PrMnO4 (#141) by r²SCAN (remark: 4f levels left out) → calculated electronic band gap 1.59 eV
Ce2NiAl4Ge2 (I4/mmm) by r²SCAN → atomic volume 19.5 A^3/atom
CaTi2O5 (#59), aluminum incorporated on the titanium sublattice (AlTi) by r2SCAN, against HSE06's band edges → donor level below the CBM 3.58 eV
La3AuSi3 (#44) by r²SCAN → K0 76 GPa
LuSc(BO3)2 (#148) by r²SCAN → atomic volume 10.6 A^3/atom
Gd2CoGe2 (#12) by r²SCAN → maximum atomic magnetic moment μ_max 7.28 Bohr magnetons, magnetisation μ0M 0.00 T, absolute value of the spin polarization at EF 0.00 %
Sr2Bi2Se5(100) (#62) by r²SCAN → r2SCAN molecular adsorption energy of H2 -0.08 eV
calcium scandium oxide (CaSc2O4) (#227) by HSE06 → net magnetization 0.00 μB/atom